RPBE//rev-vdW-DF2 gives scission of surface-bound CH2C(O)CHCO into surface-bound CH2C(CH)O and CO on Pt(111) an intrinsic activation energy of the surface step, from the adsorbed reactant of 0.64 eV. rev-vdW-DF2 predicts that the reaction Ru(Me-amd)2(CO)2* → Ru(CH3NC(CH3)NCH2)(Me-amd)(CO)2* + H* on Ru(0001) precovered with 7.5 O per nm² (1.59 nm² cell, Me-amd: N,N'-dimethylacetamidinate) (remark: this method missed its lab check on clean surfaces' barriers) has an intrinsic activation energy of the surface step, from the adsorbed reactant of 0.45 eV and a saddle-point energy with respect to the gaseous reactant of -3.05 eV. rev-vdW-DF2 predicts that interstitial O in the Cu(100) subsurface (O coverage 5.1 atoms/nm² (3 per cell), most weakly bound atom at its most stable site 2.15–4.3 Å below the surface, the rest staying adsorbed) (remark: this method missed its lab check on pure metals) has an energy relative to adsorbed O of 1.76 eV. r2SCAN+rVV10 predicts that the band of the O-H stretch of weakly hydrogen-bonded OH bonded to two Hf (one mode per cell) at the reacting site after the step O-H* + SiMe3(NMe2) → O-SiMe3* + HNMe2 on amorphous HfO2 surface carrying 6.7 × 10¹⁴ OH/cm² (supercell cross-section 1.2 nm²) (remark: one small patch, and a learned potential made the glass; the product may have lower forms) has a mean internuclear distance r of the bonds taking part in the stretch of 0.961 angstrom, a longitudinal Cartesian force constant between the bonded atoms of 49.5 eV/Å² and a H-bond contact distance between H and C of 2.45 angstrom. r²SCAN gives a Zn atom (bonded to 5 O at 1.96 to 2.23 Å) in Ga-Zn-O in the amorphous phase (Ga:Zn at. ratio 2:1) (quenched structure 3, no defects) (remark: such values missed their lab check; a learned potential made the glass) a ⁶⁷Zn NQCC (C_Q) of 23.4 MHz and an EFG asymmetry parameter η of 0.62. r²SCAN predicts that BeO in P63mc (wurtzite, (0001)[1-100] shear, all other stress components relaxed) has a shear-induced dilatation at 1.4% shear strain of 0.0 %, a shear-induced dilatation at 3.5% shear strain of 0.0 %, a shear-induced dilatation at 7% shear strain of 0.0 %, a shear-induced dilatation at 10.5% shear strain of 0.0 %, a shear-induced dilatation at 14% shear strain of 0.1 % and a shear-induced dilatation at 17.5% shear strain of 0.1 %. transition-state theory with Eckart tunneling on ωB97M-V//ωB97X-D3(BJ) gives gas-phase H2S oxidative addition at the rhodium center of [Rh(acac)(CO)] affording [RhH(acac)(SH)(CO)] (acac: acetylacetonate) (remark: this method missed its lab check on rates; in ωB97M-V at 300 °C it's limited by collisions, so only an upper bound; overstated, as the saddle lies below the reactants; may be far slower at low pressure) a log10 per-collision reaction probability (HPL, 100 °C) of 0.0, a log10 per-collision reaction probability (HPL, 200 °C) of 0.0, a log10 per-collision reaction probability (HPL, 300 °C) of 0.0 and a log10 per-collision reaction probability (HPL, 400 °C) of 0.0. HSE06 ΔSCF on r2SCAN+rVV10 geometries predicts that a C atom (in CO; bonded to O, and to 2 Si of the surface) of reacted CO (inserted into a surface Si-Si bond) on clean Si(111)-(2×2) adatom–rest-atom surface (surface coverage 0.65 nm⁻²) (remark: not checked against measurements; the real surface's full reconstruction is left out; other products may be lower; less sure, as electrons probably drifted into a level that the hole pulls down) has a C 1s BE shift (reference: C attached to O in CO vapor) of -5.90 eV. TASK predicts that a Si vacancy close to the SiO2/strained Si0.75Ge0.25(110) interface (in-plane lattice constant of Si) (at a depth of 6.5 Å in the Si0.75Ge0.25 from interface 2, with 2 Ge + 2 Si as nearest neighbors) (remark: one site in one model; one charge is only metastable; a nearby site is lower; a lower state of another sort isn't counted; the defect moves or rebonds away from this site; the same calculation in HSE06 missed its lab check) has an ε(-2/-3) − E_VBM, Si0.75Ge0.25 of 1.11 eV. r2SCAN+rVV10 with HSE06 band edges predicts that a Br atom occupying a Te lattice site (BrTe) in Bi3SbTe6 in R-3m (alloy with ordered site occupancy, 3a crystallographic site with 6 adjacent bismuth atoms, 3.26 Å away on average) (remark: a further charge may be stable; this method missed its lab check) has a maximum stable charge state, q_max of 1 e and a lowest stable charge state of 0.00 e. GGA-PBEsol predicts that a single Ti adatom on Ti(0001) under 3% of biaxial compression (remark: the clean slab's structure differs between functionals) has a nearest-neighbor Ti distance at the saddle point of the minimum-barrier hop of 2.23 angstrom, a vertical distance above the clean surface's outermost atom at the saddle of the minimum-barrier hop of 1.49 angstrom and an abs(ms) of the adatom from Hirshfeld partitioning, saddle point of the lowest-barrier hop of 1.06 μB. binary-encounter-Bethe (BEB) theory on Hartree-Fock orbitals with an ωB97M-V threshold gives gaseous MoHF2 (name: difluorohydridomolybdenum) (remark: not checked against measurements) a total cross section for ionization by electron impact at 10 eV of 0.0256 Å² and a total cross section for ionization by electron impact at 12 eV of 0.163 Å². r²SCAN predicts that Sb_Si at the coincidence-site-lattice interface between Si-terminated CoSi2(111) and N-terminated wurtzite AlN(000-1) (solute replacing the most open Si atom, one per 1.10 nm², 9:13 surface-cell coincidence, 13.9° rotation, strain on AlN 0.7% and 0.7%) (remark: not checked against measurements; an idealized interface, with no sites tried inside the AlN) has an energy of the segregated solute minus that of the solute on a substitutional site in bulk CoSi2 of -1.18 eV. r2SCAN+rVV10 gives the reaction AsH2C(CH3)3(g) + CH3* → AsHC(CH3)3* + CH4(g) (exchange with a surface group; the molecule's H atom bonds to the surface group's C atom, and the rest of the molecule stays on the surface) at a surface Al atom on otherwise clean AlSb(110) surface (next to an H-covered Sb atom, in-plane cell area 1.61 nm²) (remark: not checked against measurements) an adsorption energy before reaction (negative if bound) of -1.25 eV, an E_rxn (separated products vs. separated reactants) of -0.82 eV, an energy of the adsorbed products relative to the separated reactants, before desorption of -1.04 eV and a product desorption energy of 0.22 eV. ωB97M-V/SMD//B3LYP-D4 predicts that OH⁻ attack on a SnF3-OSn(OH)3 cluster representing SnO2 with Sn–O bond rupture in aqueous medium (3 more waters included explicitly, 1 mol dm⁻³ etchant, proceeds by hydrolysis) (remark: this method missed its lab check; includes the metal's uptake of water; the metal may hold too few waters; forms with a further bridge, which can be much lower, were left out) has a relative electronic energy of the pre-reactive complex (separated reactants set to zero) of -341.8 kJ mol⁻¹, an electronic barrier to Sn–O bond scission measured from the separated reactants of -274.6 kJ mol⁻¹ and an electronic energy of the exit-channel complex relative to the separated-reactant asymptote of -301.3 kJ mol⁻¹. HSE06 gives F on O's site next to P on Si's site in HfSiO4 in I41/amd (charge -1, spin 1/2, about C1 symmetry, nucleus: O with 1 P at 1.78 Å and 2 Hf at 2.04 to 2.08 Å, 1.78 Å from the atom with the most spin) (remark: this charge is never the stable one; the sign means little, as η is near 1) a ¹⁷O quadrupole coupling constant of -3.02 MHz and an EFG asymmetry parameter η of 0.93.